Relaxed structures from a DFT study of a Si vacancy near the interface of pseudomorphic Si0.5Ge0.5 on Si(001)

They can include metastable forms and reference structures, such as a clean host or a free molecule. Learned potentials proposed many of the starting structures, and made any amorphous part.

A periodic cell (Ge120Si359, charge -2), relaxed in HSE06:
479
Lattice="12.174 12.174 0 -12.174 12.174 0 0 0 33.1968" pbc="T T T"
Si -0.596 1.814 0.666
Ge -1.842 5.467 0.658
Ge 1.819 6.662 0.703
Si -6.726 7.97 0.674
Si 5.453 7.965 0.679
Ge -3.071 9.161 0.693
Ge 9.104 9.163 0.695
Ge 0.614 10.301 0.687
Si -7.923 11.572 0.716
Si 4.257 11.569 0.718
Ge -4.279 12.769 0.685
Ge 7.896 12.768 0.682
Si -0.592 13.99 0.67
Si -9.146 15.189 0.721
Si 3.036 15.193 0.726
Si -5.515 16.439 0.664
Si 6.662 16.439 0.663
Ge -1.84 17.645 0.662
Ge 1.825 18.843 0.709
Ge 0.615 22.483 0.692
Ge -6.11 6.114 2.042
Ge 6.065 6.111 2.047
Ge 0.018 0.02 2.107
Ge -1.184 3.626 2.093
Si 2.404 4.811 2.104
Ge -2.395 7.316 2.122
Si 1.22 8.49 2.116
Si -7.29 9.766 2.088
Si 4.887 9.764 2.09
Si -3.704 10.961 2.121
Si 8.471 10.963 2.123
Ge 0.018 12.189 2.103
Si -8.531 13.38 2.106
Si 3.646 13.379 2.106
Ge -4.934 14.627 2.104
Ge 7.241 14.627 2.103
Ge -1.183 15.802 2.095
Si 2.407 16.988 2.107
Ge -2.394 19.493 2.127
Si 1.221 20.671 2.119
Si 0.62 4.257 3.518
Ge 4.221 5.473 3.495
Ge -4.284 6.732 3.521
Si -0.542 7.877 3.515
Ge 3.051 9.148 3.504
Ge -9.123 9.152 3.506
Si -5.501 10.365 3.507
Si 6.675 10.364 3.508
Ge -1.863 11.556 3.506
Ge 10.311 11.557 3.508
Si -10.316 12.789 3.513
Si 1.858 12.786 3.509
Si -6.739 13.964 3.515
Si 5.437 13.963 3.515
Ge -3.054 15.217 3.52
Ge 9.12 15.217 3.52
Si 0.622 16.432 3.518
Ge 4.224 17.649 3.496
Ge -4.282 18.905 3.525
Si -0.541 20.054 3.518
Ge 1.222 2.43 4.945
Si 0.023 6.065 4.886
Si 3.645 7.306 4.899
Si -4.892 8.567 4.894
Si 7.282 8.567 4.896
Ge -1.182 9.701 4.905
Si -9.708 11.008 4.905
Si 2.466 11.006 4.902
Si -6.097 12.174 4.898
Si 6.078 12.173 4.898
Ge 1.222 14.602 4.941
Ge -7.315 15.793 4.943
Ge 4.86 15.793 4.942
Si 0.024 18.24 4.887
Si 3.645 19.481 4.899
Ge -1.182 21.876 4.908
Ge -3.68 4.877 4.964
Ge -2.453 13.387 4.993
Ge 9.722 13.389 4.995
Ge -3.68 17.05 4.966
Ge 1.844 6.662 6.315
Ge -6.701 7.905 6.291
Ge 5.473 7.904 6.293
Ge -3.053 9.092 6.324
Ge 0.646 10.424 6.336
Si -7.908 11.601 6.279
Si 4.266 11.6 6.277
Si -4.329 12.793 6.331
Si 7.845 12.793 6.331
Ge 1.844 18.836 6.315
Ge -3.054 21.266 6.326
Ge 0.645 22.6 6.34
Si -0.598 1.819 6.381
Si 3.036 3.059 6.37
Ge -1.779 5.48 6.35
Si -0.598 13.991 6.378
Si 3.036 15.231 6.367
Si -5.489 16.393 6.358
Si 6.685 16.393 6.356
Ge -1.779 17.653 6.35
Si -1.176 3.631 7.733
Ge 1.207 8.529 7.742
Ge -7.319 9.783 7.703
Ge 4.856 9.783 7.704
Ge -3.618 10.992 7.728
Ge 8.554 10.993 7.728
Ge 3.662 13.393 7.749
Si -4.908 14.591 7.723
Si 7.265 14.591 7.721
Si -1.177 15.802 7.73
Ge 1.206 20.701 7.742
Si 0.013 0.047 7.794
Si 2.469 4.854 7.754
Si -2.449 7.283 7.763
Si 0.014 12.219 7.79
Ge -8.512 13.394 7.75
Si 2.468 17.026 7.752
Ge -6.086 18.227 7.761
Ge 6.087 18.228 7.757
Si -2.451 19.455 7.763
Si -4.246 6.697 9.13
Si -1.783 11.553 9.149
Si 10.387 11.554 9.149
Ge -3.038 15.19 9.087
Ge 9.134 15.193 9.085
Si -4.244 18.868 9.136
Ge 0.638 4.246 9.169
Si 4.252 5.447 9.162
Ge -0.641 7.909 9.192
Ge -9.134 9.156 9.187
Ge 3.041 9.158 9.188
Ge -5.468 10.373 9.157
Ge 6.705 10.374 9.159
Si -10.348 12.804 9.172
Si 1.826 12.799 9.169
Si -6.684 14.045 9.155
Si 5.49 14.043 9.154
Ge 0.636 16.413 9.166
Si 4.251 17.617 9.158
Ge -0.644 20.08 9.19
Ge -3.648 4.876 10.527
Si -9.764 11.007 10.543
Si 2.414 11.008 10.547
Si -7.33 15.82 10.547
Si 4.843 15.818 10.546
Ge -3.642 17.045 10.534
Si 1.281 2.427 10.589
Si 0.05 6.087 10.578
Ge 3.672 7.27 10.593
Ge -4.848 8.502 10.573
Ge 7.323 8.502 10.574
Si -1.244 9.763 10.566
Ge -6.054 12.244 10.586
Ge 6.119 12.244 10.588
Ge -2.419 13.36 10.565
Ge 9.749 13.363 10.563
Si 1.281 14.593 10.585
Si 0.045 18.253 10.572
Ge 3.671 19.439 10.589
Si -1.252 21.934 10.562
Ge 0.594 22.545 11.945
Ge -0.557 1.815 11.986
Si 3.068 3.066 11.98
Ge -1.789 5.5 11.959
Si 1.837 6.649 11.988
Si -6.67 7.885 11.979
Si 5.503 7.891 11.985
Si -3.035 9.195 11.968
Si 9.134 9.191 11.97
Ge 0.603 10.373 11.955
Ge -7.949 11.611 11.96
Ge 4.227 11.611 11.967
Si -4.223 12.799 12.022
Si 7.949 12.799 12.025
Ge -0.549 13.98 11.992
Si 3.067 15.225 11.974
Ge -5.495 16.398 11.97
Ge 6.678 16.398 11.968
Ge -1.782 17.664 11.97
Si 1.833 18.81 11.977
Ge -7.271 9.733 13.348
Ge 1.231 20.661 13.345
Ge -1.198 3.666 13.429
Si 2.459 4.87 13.392
Ge 6.071 6.083 13.428
Ge -2.463 7.356 13.377
Ge 1.247 8.5 13.368
Ge 4.906 9.737 13.361
Si -3.593 10.99 13.372
Si 8.573 10.987 13.372
Si 0.015 12.159 13.418
Si -8.512 13.442 13.365
Si 3.668 13.441 13.375
Si -4.821 14.601 13.393
Si 7.349 14.603 13.395
Ge -1.181 15.826 13.442
Si 2.45 17.024 13.377
Ge 6.071 18.255 13.428
Ge -2.471 19.522 13.378
Si -0.005 24.332 13.4
Si -3.058 3.071 14.798
Si 0.658 4.291 14.781
Si 4.235 5.484 14.836
Si -4.247 6.673 14.801
Ge -0.611 7.961 14.822
Ge 3.093 9.095 14.835
Ge -5.422 10.388 14.782
Ge 6.752 10.389 14.796
Si -1.795 11.564 14.778
Si 10.368 11.565 14.773
Ge -10.333 12.799 14.756
Ge 1.863 12.792 14.786
Ge -6.677 14.015 14.79
Ge 5.502 14.009 14.803
Si -3.052 15.238 14.8
Si 0.68 16.435 14.803
Si 4.225 17.625 14.811
Si -4.256 18.843 14.807
Ge -0.617 20.125 14.813
Ge 3.078 21.254 14.801
Ge 1.232 2.476 16.206
Si -3.639 4.878 16.18
Ge 0.04 6.09 16.219
Ge -4.839 8.503 16.206
Ge 7.331 8.497 16.215
Si -1.201 9.8 16.214
Ge -9.718 10.953 16.211
Si -6.072 12.187 16.212
Si 6.112 12.188 16.233
Ge -2.416 13.398 16.187
Ge 9.729 13.396 16.182
Si -7.296 15.855 16.191
Si 4.884 15.853 16.201
Si -3.644 17.041 16.18
Ge 0.027 18.244 16.205
Si 3.668 19.427 16.208
Si -1.218 21.962 16.199
Si 3.704 7.29 16.262
Ge 2.501 10.969 16.266
Ge 1.292 14.636 16.261
Si -5.471 16.453 17.548
Si 6.711 16.454 17.545
Si -0.608 1.839 17.588
Si -1.831 5.47 17.572
Si 1.878 6.721 17.618
Si -6.705 7.899 17.578
Si -2.996 9.151 17.587
Si 0.615 10.366 17.602
Si -7.873 11.578 17.589
Si -4.264 12.783 17.584
Si 7.908 12.783 17.61
Si -0.577 14.004 17.611
Si -9.083 15.241 17.586
Si -1.837 17.63 17.573
Si 1.862 18.87 17.596
Si -3.004 21.319 17.581
Si 0.592 22.532 17.58
Si 5.5 7.965 17.659
Si 4.352 11.589 17.664
Si 3.169 15.199 17.669
Si 0 0.008 18.935
Si -1.223 3.66 18.94
Si -6.072 6.089 18.932
Si -2.402 7.312 18.933
Si -7.294 9.737 18.933
Si -3.629 10.966 18.945
Si -8.507 13.403 18.939
Si -4.868 14.624 18.922
Si 7.297 14.642 18.933
Si -1.213 15.825 18.949
Si -6.072 18.261 18.938
Si -2.418 19.472 18.923
Si 1.217 20.701 18.932
Si 2.458 4.876 18.956
Si 1.269 8.557 18.966
Si 8.527 10.938 18.95
Si 0.061 12.191 18.973
Si 2.466 17.045 18.951
Si 5.008 9.829 19.082
Si 3.841 13.395 19.09
Si 0.609 4.261 20.285
Si 4.277 5.488 20.309
Si -4.24 6.698 20.287
Si -0.572 7.919 20.298
Si -9.132 9.146 20.289
Si 3.109 9.188 20.327
Si -5.462 10.344 20.292
Si -1.792 11.575 20.302
Si 10.339 11.594 20.279
Si -10.351 12.795 20.282
Si 1.919 12.788 20.325
Si -6.688 14.012 20.294
Si -3.045 15.215 20.296
Si 9.133 15.2 20.278
Si 0.626 16.433 20.296
Si 4.278 17.662 20.303
Si -4.25 18.869 20.286
Si -0.606 20.085 20.294
Si 6.825 10.543 20.531
Si 5.717 13.928 20.534
Si 1.113 2.406 21.645
Si -3.669 4.853 21.638
Si -4.844 8.524 21.649
Si 7.324 8.523 21.632
Si -9.756 10.966 21.644
Si -6.087 12.175 21.643
Si 9.416 13.289 21.629
Si 4.894 15.837 21.641
Si -3.661 17.04 21.647
Si 0.003 18.258 21.649
Si 3.659 19.493 21.644
Si -1.251 21.918 21.633
Si 0.003 6.082 21.653
Si 3.67 7.322 21.659
Si -1.152 9.756 21.658
Si 2.63 11.026 21.723
Si -2.43 13.392 21.656
Si 1.244 14.61 21.658
Si -7.335 15.819 21.66
Si 7.006 12.487 22.332
Si -0.806 1.765 22.927
Si 2.975 3.027 22.987
Si -1.842 5.466 22.989
Si 1.83 6.699 23.001
Si -6.687 7.923 23.002
Si 5.495 7.937 23.01
Si -3.007 9.137 23.001
Si 9.11 9.122 23.019
Si 0.709 10.381 23.001
Si -7.925 11.572 22.995
Si 4.576 11.675 23.025
Si -4.262 12.779 23.006
Si -0.596 13.999 23.005
Si 3.072 15.213 23.012
Si -5.497 16.434 23.008
Si 6.682 16.435 23.024
Si -1.831 17.645 23.005
Si 1.83 18.872 23.004
Si 0.577 22.524 22.987
Si 8.291 11.038 24.122
Si 7.176 14.409 24.123
Si -1.286 3.604 24.323
Si 12.082 12.175 24.32
Si -8.563 13.39 24.349
Si 1.197 20.701 24.349
Si 2.403 4.858 24.353
Si -6.093 6.094 24.36
Si 6.071 6.092 24.359
Si -2.441 7.293 24.354
Si 1.214 8.524 24.36
Si -7.315 9.745 24.352
Si 4.855 9.76 24.371
Si -3.655 10.95 24.361
Si 0.002 12.169 24.363
Si 3.651 13.371 24.374
Si -4.884 14.604 24.36
Si -1.22 15.82 24.361
Si 2.436 17.039 24.357
Si -2.442 19.47 24.359
Si 10.173 11.566 25.569
Si 8.996 15.117 25.57
Si 0.553 4.237 25.683
Si 4.238 5.467 25.708
Si -4.271 6.688 25.713
Si -0.62 7.909 25.709
Si 3.035 9.125 25.713
Si -5.489 10.341 25.712
Si 6.694 10.324 25.701
Si -1.831 11.56 25.716
Si -10.415 12.779 25.679
Si 1.817 12.789 25.718
Si -6.724 13.994 25.705
Si 5.466 14.021 25.7
Si -3.052 15.21 25.717
Si 0.604 16.441 25.718
Si 4.254 17.655 25.719
Si -4.271 18.861 25.72
Si -0.628 20.088 25.715
Si 3.025 21.308 25.704
Si -3.695 4.795 26.996
Si -9.779 10.964 27.045
Si 6.067 12.168 27.039
Si 9.681 13.373 27.003
Si -1.302 21.948 26.996
Si 1.185 2.43 27.053
Si -0.028 6.067 27.056
Si 3.628 7.294 27.067
Si -4.881 8.513 27.072
Si 7.286 8.513 27.075
Si -1.23 9.732 27.075
Si 2.422 10.955 27.067
Si -6.109 12.169 27.064
Si -2.444 13.384 27.077
Si 1.206 14.613 27.076
Si -7.322 15.818 27.069
Si 4.859 15.823 27.075
Si -3.665 17.034 27.076
Si -0.013 18.267 27.077
Si 3.633 19.481 27.065
Si -0.658 1.811 28.382
Si 3.017 3.037 28.416
Si -1.873 5.436 28.381
Si 1.8 6.682 28.421
Si -6.714 7.906 28.422
Si 5.457 7.895 28.422
Si -3.061 9.126 28.432
Si 9.108 9.128 28.424
Si 0.601 10.347 28.426
Si -7.947 11.564 28.411
Si 4.253 11.565 28.416
Si -4.282 12.776 28.426
Si 7.882 12.775 28.407
Si -0.617 14 28.435
Si 3.033 15.223 28.432
Si -5.494 16.422 28.433
Si 6.682 16.427 28.424
Si -1.839 17.647 28.435
Si 1.811 18.876 28.433
Si 0.547 22.534 28.374
Si -1.241 3.633 29.763
Si 2.42 4.863 29.783
Si 6.063 6.074 29.788
Si -2.466 7.272 29.76
Si 1.201 8.518 29.78
Si -7.328 9.736 29.767
Si 4.852 9.729 29.768
Si -3.67 10.955 29.791
Si 8.498 10.96 29.779
Si 0 12.173 29.79
Si 12.152 12.178 29.76
Si -8.545 13.388 29.778
Si 3.639 13.387 29.782
Si -4.89 14.595 29.796
Si 7.284 14.593 29.783
Si -1.227 15.822 29.797
Si 2.426 17.049 29.792
Si 6.07 18.252 29.782
Si -2.456 19.477 29.785
Si 1.181 20.721 29.759
Si 0.594 4.239 31.128
Si -4.289 6.691 31.143
Si -0.636 7.899 31.116
Si 3.035 9.125 31.14
Si -5.51 10.347 31.136
Si 6.669 10.344 31.134
Si -1.832 11.569 31.137
Si 10.336 11.57 31.127
Si -10.365 12.775 31.141
Si -3.057 15.207 31.149
Si 9.114 15.203 31.136
Si -4.289 18.866 31.145
Si -0.627 20.092 31.132
Si 3.02 21.312 31.128
Si 4.242 5.47 31.158
Si 1.828 12.776 31.159
Si -6.728 13.996 31.152
Si 5.453 13.999 31.152
Si 0.609 16.427 31.15
Si 4.25 17.652 31.158
Si 1.22 2.428 32.512
Si -3.701 4.848 32.487
Si -0.009 6.079 32.464
Si 3.657 7.314 32.508
Si -4.909 8.521 32.496
Si 7.265 8.522 32.498
Si -1.234 9.732 32.474
Si -9.718 10.959 32.508
Si 2.463 10.951 32.514
Si -6.133 12.162 32.502
Si 6.043 12.16 32.499
Si -2.416 13.391 32.509
Si 9.755 13.392 32.502
Si 1.229 14.605 32.523
Si -7.343 15.815 32.528
Si 4.835 15.818 32.526
Si -3.701 17.027 32.493
Si -0.004 18.266 32.475
Si 3.651 19.497 32.499
Si -1.232 21.922 32.481
